Computed values

amorphous HfO2 with 6.7 OH per nm², reaction O-H* + Zr(NMe2)4 → O-Zr(NMe2)3* + HNMe2 (first ligand exchange), 1.19 nm² cell / RPBE//r2SCAN+rVV10 (remark: r2SCAN+rVV10 missed its lab check on barriers; no saddle was found; one patch of a glass that a learned potential made; the barrier from the intact adsorbed state is unknown) / overall reaction barrier, maximum energy rise from any state to a subsequent state, including product desorption: 0.00 eV
SnF₄(001), ligand transfer F* + BCl3 → Cl* + BFCl2, which hands Cl to a top Sn atom (originally bonded to 6 F; already with 2 Cl in place of as many F), in-plane supercell area: 1.65 nm2 / r2SCAN+rVV10 (remark: this method missed its lab check on barriers; includes a rearrangement after desorption) / overall activation energy with desorption included, taken as the largest climb from any state to a later one: 0.60 eV
4H-SiC(0001), with one H on each top Si atom, etch step (*C)3Si• + F2(g) → (*C)3SiF + F(g) (the dangling bond taking F from F2), 0.98 nm² cell / HSE06-D3(BJ)//r2SCAN+rVV10 (remark: this method missed its lab check on barriers; no saddle was found; on the hexagonally stacked one of this polytype's two terraces; other bonds change too; semilocal DFT tends to lower or remove radicals' barriers) / effective barrier (largest energy rise from an earlier to a later state along the pathway, including desorption): 2.13 eV
(-111) face of β-ZrF₄, ligand transfer F* + Zn(C2H5)2 → C2H5* + ZnF(C2H5), which hands C2H5 to a top Zr atom (originally bonded to 6 F), in-plane supercell area: 1.80 nm2 / HSE06-D3(BJ)//r2SCAN+rVV10 (remark: r2SCAN+rVV10 missed its lab check on barriers; a lower path may exist; the product has a lower form) / overall activation energy with desorption included, taken as the largest climb from any state to a later one: 2.48 eV
outward diffusion of F at the Si/Ti-terminated TiSi(210) surface, axes b < c < a, 1.0 F atoms/nm², from its most stable site up to 2.15 Å deep to that on the surface / rev-vdW-DF2 (remark: not checked against measurements; a host atom moved far off its site) / overall barrier height excluding zero-point energy: 0.41 eV / zero-point energy correction to the barrier: -0.01 eV / preexponential factor A at 300 °C: 4.2e+12 s⁻¹
LiF(100), ligand transfer F* + SiCl3(CH3) → Cl* + SiFCl2(CH3), which hands Cl to a top Li atom (originally bonded to 5 F), in-plane supercell area: 1.18 nm2 / r2SCAN+rVV10 (remark: this method missed its lab check on barriers; a lower path may exist; the product has a lower form) / overall activation energy with desorption included, taken as the largest climb from any state to a later one: 1.87 eV
α-AlF₃(01-12), six-coordinated site, ligand transfer F* + Zn(CH3)2 → CH3* + ZnF(CH3), which hands CH3 to a top Al atom (originally bonded to 6 F), in-plane supercell area: 1.92 nm2 / RPBE//r2SCAN+rVV10 (remark: r2SCAN+rVV10 missed its lab check on barriers; a higher saddle may lie on the way; a lower path may exist; a more strongly bound state lies off this path; the barrier may be largely the molecule's release from another site; the saddle may be that of another motion) / overall activation energy with desorption included, taken as the largest climb from any state to a later one: 2.00 eV
outward diffusion of N at the Mo/Si-terminated tetragonal MoSi₂(110) surface, weakest-bound of 3 N adatoms per supercell (5.6 atoms/nm²), from its preferred site 2.15 to 4.3 Å below the surface to its preferred subsurface site in the top 2.15 Å, others still adsorbed / rev-vdW-DF2 (remark: not checked against measurements) / overall barrier height excluding zero-point energy: 0.64 eV / zero-point energy correction to the barrier: -0.03 eV / preexponential factor A at 300 °C: 9.1e+12 s⁻¹
otherwise H-covered Si(110), reaction SnH3* + H* → SnH2* + H2(g) (elimination from an adsorbed fragment; the group's H leaves with the other site's H) at two bonded surface atoms (Si-SnH3 and Si-H), 1.25 nm² cell / r2SCAN+rVV10 (remark: not checked against measurements; the path ends above the lowest product, and the step's own rise may be far lower; the path's product lies well above the lowest) / effective barrier with desorption included (largest climb from any state to a later one along the reaction path): 1.98 eV
(101)-oriented alpha-cristobalite SiO₂ with a silanol number of 4.9 OH/nm2 (all single silanols), reaction O-GeI3* + H → O-GeI2* + HI (ligand's removal by a hydrogen atom; following O-H* + GeI4 → O-GeI3* + HI; the grafted Ge is bonded to one O of the surface), computational cell spanning 1.63 nm^2 / RPBE//r2SCAN+rVV10 (remark: not checked against measurements; no saddle was found) / effective barrier with desorption included (largest climb from any state to a later one along the reaction path): 0.00 eV
pristine GaAs(110), etch step *Ga + *AsH2 + HBr(g) → *Ga-Br + AsH3(g) (HBr turning AsH2 into AsH3; once the site has reacted with 2 HBr), lateral cell size: 1.35 nm² / rev-vdW-DF2//r2SCAN+rVV10 (remark: not checked against measurements; a better way to the gas may need less; the barrier may be largely the molecule's release from another site) / effective barrier (largest energy rise from an earlier to a later state along the pathway, including desorption): 0.84 eV
NH₂/NH-terminated β-Si₃N₄(0001) (6.0 and 6.0 nm⁻², respectively), reaction N-H* + Sn(tBu)(NMe2)3 → N-Sn(tBu)(NMe2)2* + HNMe2 (first ligand exchange), computational cell spanning 1.50 nm^2 / HSE06-D3(BJ)//r2SCAN+rVV10 (remark: r2SCAN+rVV10 missed its lab check on barriers; includes a rearrangement after desorption) / effective barrier with desorption included (largest climb from any state to a later one along the reaction path): 1.32 eV
GaF3(01-12) with one added GaF3 unit, ligand transfer F* + HCl → Cl* + HF, which hands Cl to the added Ga atom (originally bonded to 6 F), 2.01 nm² cell / rev-vdW-DF2//r2SCAN+rVV10 (remark: r2SCAN+rVV10 missed its lab check on barriers; a barrierless path may exist; a surface atom is also pulled from its site; the product has a lower form; the saddle may be that of another motion) / overall activation energy with desorption included, taken as the largest climb from any state to a later one: 1.22 eV
inward diffusion of F at the Ni/Si-terminated NiSi(111) surface, axes b < a < c, the most weakly bound atom of an adsorbed layer of 10.4 F atoms/nm² (8 per cell), with the others left on the surface, from its most stable site on the surface to that up to 2.15 Å deep / r2SCAN+rVV10 on rescaled rev-vdW-DF2 geometries (remark: not checked against measurements; metastable, as a structure with a displaced host atom lies lower; the saddle leads to a state with another adatom moved) / overall barrier height excluding zero-point energy: 3.53 eV
near-surface diffusion of atomic F into the Pd(111) slab, 1.7 F/nm², surface → subsurface (2.15–4.3 Å), most stable sites / r2SCAN+rVV10 on rescaled rev-vdW-DF2 geometries (remark: not checked against measurements; the saddle leads to a state with a displaced host atom) / overall barrier height excluding zero-point energy: 3.80 eV
hydroxylated bixbyite In₂O₃(111) surface with a bridging OH density of 3.4 nm⁻², reaction O-InMe2* + O → O-InOMe* + Me (ligand's substitution by a radical; following O-H* + InMe3 → O-InMe2* + CH4; the grafted In is bonded to one O and one OH of the surface), 1.78 nm² simulation cell / ωB97M-V//r2SCAN+rVV10 (remark: not checked against measurements; no saddle was found) / overall reaction barrier, maximum energy rise from any state to a subsequent state, including product desorption: 0.29 eV
a-Ta₂O₅ surface, OH coverage 4.7 nm⁻², reaction O-Ta(NMe2)4* + H2O → O-Ta(NMe2)3(OH)* + HNMe2 (co-reactant's ligand exchange; following O-H* + Ta(NMe2)5 → O-Ta(NMe2)4* + HNMe2; the grafted Ta is bonded to one O and one OH of the surface), 1.27 nm² simulation cell / RPBE//r2SCAN+rVV10 (remark: r2SCAN+rVV10 missed its lab check on barriers; a barrierless path may exist; one patch of a glass that a learned potential made; the path ends above the lowest product, and the step's own rise may be far lower) / overall reaction barrier, maximum energy rise from any state to a subsequent state, including product desorption: 0.55 eV
near-surface B out-diffusion in Ru(10-10), B areal density 1.4 nm⁻², from the energetically preferred site 2.15–4.3 Å below the surface to that in the top 2.15 Å / RPBE on rescaled rev-vdW-DF2 geometries (remark: not checked against measurements) / overall barrier height excluding zero-point energy: 1.85 eV
Al₂O₃(0001) (α phase) with a hydroxylated surface of 5.1 terminal and 5.1 bridging OH per square nanometre, etch step *Al + *OH + HBr(g) → *Al-Br + H2O(g) (HBr turning OH into H2O), lateral cell size: 1.37 nm² / rev-vdW-DF2//r2SCAN+rVV10 (remark: not checked against measurements; a barrierless path may exist; a better way to the gas may need less; a higher saddle may lie on the way; other bonds change too; the saddle covers only a later part of the step) / effective barrier (largest energy rise from an earlier to a later state along the pathway, including desorption): 0.93 eV
oxygen ingress at the Al/Ir-terminated (110) face of IrAl, weakest-bound atom of a 5.9 atoms/nm² O adlayer (3 per supercell), from its preferred adsorption site to its preferred subsurface site in the top 2.15 Å, others still adsorbed / r2SCAN+rVV10 on rescaled rev-vdW-DF2 geometries (remark: not checked against measurements; the saddle leads to a state with another adatom moved) / overall barrier height excluding zero-point energy: 2.90 eV
pristine GaSb(110), etch step *SbH2 + *SbH → *Sb + SbH3(g) (SbH3 forming from SbH2 and a neighbouring SbH; once the site has reacted with 3 HBr), lateral cell size: 1.58 nm² / HSE06-D3(BJ)//r2SCAN+rVV10 (remark: not checked against measurements; a better way to the gas may need less; a higher saddle may lie on the way; includes a rearrangement after desorption; other bonds change too; the initial surface may have a lower form; the path doesn't form the gaseous product) / effective barrier (largest energy rise from an earlier to a later state along the pathway, including desorption): 2.31 eV
inward diffusion of C at the TiN(100) surface, 1.4 carbon atoms nm⁻², surface to subsurface (depth ≤ 2.15 Å), most stable site in each region / rev-vdW-DF2 (remark: not checked against measurements; run without spin, though it may be magnetic) / overall barrier height excluding zero-point energy: 0.34 eV / zero-point energy correction to the barrier: 0 eV / preexponential factor A at 300 °C: 4.1e+12 s⁻¹
fluorinated β-Ga₂O₃(010) with 11.6×10¹⁴ F/cm², ligand transfer F* + Hhfac → hfac* + HF, which hands hfac to a top Ga atom (originally bonded to 3 F and 2 O), in-plane supercell area: 1.37 nm2 / HSE06-D3(BJ)//r2SCAN+rVV10 (remark: r2SCAN+rVV10 missed its lab check on barriers; a lower path may exist; a more strongly bound state lies off this path; the surface is metastable, as it has a lower form) / overall activation energy with desorption included, taken as the largest climb from any state to a later one: 0.79 eV
near-surface H out-diffusion in Mo(110), least strongly bound atom of the H adlayer (10.7 nm⁻², 6 per cell), from its lowest-energy site within 2.15 Å below the surface to its lowest-energy adsorption site, other adatoms remaining on the surface / r2SCAN+rVV10 on rescaled rev-vdW-DF2 geometries (remark: not checked against measurements; the saddle leads to a state with another adatom moved) / overall barrier height excluding zero-point energy: 0.04 eV